Simulation summary

formula; space group; method; result
Ti5C2S; C2/m; r2SCAN; computed band gap 0.00 eV
LaHfSbO5; P-4; r²SCAN+rVV10; magnetic moment 0.00 μB per atom